Al7La3Mg2 in R-3m | HSE12s+SOC | DOS near EF (about ±0.4 eV): 0.338 states/eV per atom
MoTaN in P4/nmm, Pt_{Mo}, 1 in 8 | r2SCAN+SOC | DOS near EF (about ±0.4 eV): 0.341 states/eV per atom
Ir2La5O12 in C2/m | MS1 | DOS near EF (about ±0.4 eV): 0.317 states/eV per atom
AlYGe in I4/mmm, Ga_{Al}, 1 in 10 | HSE06 | DOS near EF (about ±0.4 eV): 0.361 states/eV per atom
Sc4RhZnGa2 in R-3m, neutral Ga vacancy, 32-atom cell | LDA | DOS near EF (about ±0.4 eV): 0.646 states/eV per atom
InPt4Sc3 in R-3m, neutral V_{In}, 32-atom cell | r2SCAN | DOS near EF (about ±0.4 eV): 0.492 states/eV per atom
Ru2VTi3Si4 in Amm2 | r2SCAN | DOS near EF (about ±0.4 eV): 0.582 states/eV per atom | spin polarisation near the Fermi level: -2.04 % | max. atomic spin moment ms: 1.367 μ_B
Rh5NiPt4Co4 in Pm | r2SCAN | DOS near EF (about ±0.4 eV): 1.105 states/eV per atom | spin polarisation near the Fermi level: -34.10 % | max. atomic spin moment ms: 2.131 μ_B
GeSiC in P1 | optPBE-vdW | DOS near EF (about ±0.4 eV): 0.147 states/eV per atom
In3Zr2Sc in Cmmm | PBEsol | DOS near EF (about ±0.4 eV): 0.804 states/eV per atom
Ni2In3 in P-3m1 | r2SCAN+rVV10 | DOS near EF (about ±0.4 eV): 0.333 states/eV per atom
AuPd3Mg4 in R-3m, neutral V_{Mg} (14-fold site), 32-atom cell | HSE06 | DOS near EF (about ±0.4 eV): 0.292 states/eV per atom
Mn2ZrLiSe6 in P-3m1, neutral Se_{Mn}, 30-atom cell | rVV10 | DOS near EF (about ±0.4 eV): 0.518 states/eV per atom | spin polarisation near the Fermi level: 16.47 % | M_tot per cell: 17.41 μ_B | max. atomic spin moment ms: 3.563 μ_B
Ni3MnS4 in P-43m, Sb_{Mn}, 1 in 4 | r2SCAN | DOS near EF (about ±0.4 eV): 0.702 states/eV per atom
Zr3AlC2 MAX phase in P63/mmc | HSE12 | DOS near EF (about ±0.4 eV): 0.203 states/eV per atom
hcp elemental ruthenium in P6_3/mmc, Au_{Ru}, 1 in 36 | BLYP | DOS near EF (about ±0.4 eV): 0.827 states/eV per atom